Simulation summary

gallium and tantalum co-doped o-Hf0.5Zr0.5O2 (Pbcn), dopant contents 3.12% Ga and 3.12% Ta of cation sites (relaxed lattice parameters and positions (zero stress), one Hf15Zr15GaTaO64 SQS, no configurational averaging) was studied in r2SCAN+rVV10, where its effective coordination number (ECN) of Ga equals 5.8, its mean Ga bond length equals 2.007 Å, its effective coordination number (ECN) of Hf equals 5.8, its mean Hf bond length equals 2.079 Å, its effective coordination number (ECN) of Zr equals 5.8 and its mean Zr bond length equals 2.095 Å. Within r2SCAN+rVV10, w-GaN:Sc with Sc at 33.3% of cation sites (film orientation (0001), -1% biaxial strain, Ga32Sc16N48 simulation cell, one quasi-random structure) is found to have an effective coordination number (ECN) of Ga of 4.0, a mean Ga bond length of 1.952 Å, an effective coordination number (ECN) of Sc of 4.0, a mean Sc bond length of 2.068 Å, an effective coordination number (ECN) of N of 3.9 and a mean N bond length of 1.983 Å. Within r2SCAN+rVV10, w-GaN:Gd with Gd at 16.7% of cation sites (film orientation (0001), +1% biaxial strain, Ga40Gd8N48 simulation cell, one quasi-random structure) is found to have an effective coordination number (ECN) of Ga of 4.0, a mean Ga bond length of 1.968 Å, an effective coordination number (ECN) of Gd of 4.0, a mean Gd bond length of 2.255 Å, an effective coordination number (ECN) of N of 3.7 and a mean N bond length of 1.987 Å. planar-constrained hexagonal h-Ga0.75Sc0.25N with 2.08% of the cations replaced by B (relaxed lattice parameters and positions (zero stress), one Ga35Sc12BN48 SQS, no configurational averaging) was studied in r2SCAN+rVV10, where its effective coordination number (ECN) of Ga equals 3.8, its mean Ga bond length equals 1.970 Å, its effective coordination number (ECN) of Sc equals 4.6, its mean Sc bond length equals 2.120 Å, its effective coordination number (ECN) of B equals 3.0 and its mean B bond length equals 1.533 Å. Within r2SCAN+rVV10, w-GaN:In with In at 33.3% of cation sites (film orientation (0001), -2% biaxial strain, Ga32In16N48 simulation cell, one quasi-random structure) is found to have an effective coordination number (ECN) of Ga of 4.0, a mean Ga bond length of 1.942 Å, an effective coordination number (ECN) of In of 4.0, a mean In bond length of 2.112 Å, an effective coordination number (ECN) of N of 3.8 and a mean N bond length of 1.981 Å. w-Ga0.75Sc0.25N:Gd with Gd at 12.5% of cation sites (relaxed lattice parameters and positions (zero stress), one Ga30Sc12Gd6N48 SQS, no configurational averaging) was studied in r2SCAN+rVV10, where its effective coordination number (ECN) of Ga equals 3.9, its mean Ga bond length equals 1.966 Å, its effective coordination number (ECN) of Gd equals 4.1, its mean Gd bond length equals 2.253 Å, its effective coordination number (ECN) of Sc equals 4.0 and its mean Sc bond length equals 2.091 Å. Within r2SCAN+rVV10, planar-constrained hexagonal h-Ga0.75Sc0.25N with 8.33% of the cations replaced by In (relaxed lattice parameters and positions (zero stress), one Ga32Sc12In4N48 SQS, no configurational averaging) is found to have an effective coordination number (ECN) of Ga of 3.9, a mean Ga bond length of 1.987 Å, an effective coordination number (ECN) of In of 4.6, a mean In bond length of 2.166 Å, an effective coordination number (ECN) of Sc of 4.6 and a mean Sc bond length of 2.124 Å. Within r2SCAN+rVV10, polar Pca2₁ ZrO2 containing Ga on 6.25% of cation sites together with compensating O-site vacancies on 1.56% of O sites (film orientation (111), 0% biaxial strain, Zr30Ga2O63 simulation cell, one quasi-random structure) is found to have an effective coordination number (ECN) of Ga of 4.9, a mean Ga bond length of 1.956 Å, an effective coordination number (ECN) of Zr of 6.6, a mean Zr bond length of 2.138 Å, an effective coordination number (ECN) of O of 3.3 and a mean O bond length of 2.126 Å. planar-constrained hexagonal h-GaN with 8.33% of the cations replaced by Y (film constrained in plane to the (0001) net of the wurtzite phase, equibiaxial strain +3%, alloy modeled by one Ga44Y4N48 SQS) was studied in r2SCAN+rVV10, where its effective coordination number (ECN) of Ga equals 3.4, its mean Ga bond length equals 1.924 Å, its effective coordination number (ECN) of Y equals 4.5, its mean Y bond length equals 2.213 Å, its effective coordination number (ECN) of N equals 3.3 and its mean N bond length equals 1.932 Å. w-GaN:In with In at 8.33% of cation sites (film orientation (0001), +1% biaxial strain, Ga44In4N48 simulation cell, one quasi-random structure) was studied in r2SCAN+rVV10, where its effective coordination number (ECN) of Ga equals 4.0, its mean Ga bond length equals 1.958 Å, its effective coordination number (ECN) of In equals 4.0, its mean In bond length equals 2.124 Å, its effective coordination number (ECN) of N equals 3.9 and its mean N bond length equals 1.966 Å. Within r2SCAN+rVV10, (Mg, Hf) co-doped layered hexagonal GaN with 4.17% Mg and 4.17% Hf on the cation sites, layers held flat (relaxed lattice parameters and positions (zero stress), one Ga44Mg2Hf2N48 SQS, no configurational averaging) is found to have an effective coordination number (ECN) of Ga of 3.6, a mean Ga bond length of 1.946 Å, an effective coordination number (ECN) of Mg of 4.2, a mean Mg bond length of 2.079 Å, an effective coordination number (ECN) of Hf of 4.5 and a mean Hf bond length of 2.078 Å. wurtzite-phase GaN ((0001) growth plane, +3% biaxial strain) was studied in r2SCAN+rVV10, where its effective coordination number (ECN) of Ga equals 4.0, its mean Ga bond length equals 1.974 Å, its effective coordination number (ECN) of N equals 4.0 and its mean N bond length equals 1.974 Å. magnesium and niobium co-doped zinc blende GaN, 33.3 at.% Mg and 16.7 at.% Nb on the cation sublattice (relaxed lattice parameters and positions (zero stress), one Ga24Mg16Nb8N48 SQS, no configurational averaging) was studied in r2SCAN+rVV10, where its effective coordination number (ECN) of Ga equals 3.8, its mean Ga bond length equals 1.951 Å, its effective coordination number (ECN) of Nb equals 3.9, its mean Nb bond length equals 1.942 Å, its effective coordination number (ECN) of Mg equals 3.9 and its mean Mg bond length equals 2.065 Å. Within r2SCAN+rVV10, planar-constrained hexagonal h-GaN with 33.3% of the cations replaced by Er (relaxed lattice parameters and positions (zero stress), one Ga32Er16N48 SQS, no configurational averaging) is found to have an effective coordination number (ECN) of Ga of 3.7, a mean Ga bond length of 1.989 Å, an effective coordination number (ECN) of Er of 4.6, a mean Er bond length of 2.243 Å, an effective coordination number (ECN) of N of 3.6 and a mean N bond length of 2.049 Å. Within r2SCAN+rVV10, (Li, Zr)-codoped w-GaN with Li on 2.08% and Zr on 4.17% of cation sites (relaxed lattice parameters and positions (zero stress), one Ga45Zr2LiN48 SQS, no configurational averaging) is found to have an effective coordination number (ECN) of Ga of 4.0, a mean Ga bond length of 1.946 Å, an effective coordination number (ECN) of Zr of 4.0, a mean Zr bond length of 2.055 Å, an effective coordination number (ECN) of Li of 4.0 and a mean Li bond length of 2.027 Å. cubic rocksalt (B1) GaN with magnesium and niobium substituting 16.7% and 8.33% of the cations, respectively (relaxed lattice parameters and positions (zero stress), one Ga36Mg8Nb4N48 SQS, no configurational averaging) was studied in r2SCAN+rVV10, where its effective coordination number (ECN) of Ga equals 5.8, its mean Ga bond length equals 2.107 Å, its effective coordination number (ECN) of Nb equals 5.5, its mean Nb bond length equals 2.078 Å, its effective coordination number (ECN) of Mg equals 5.9 and its mean Mg bond length equals 2.191 Å.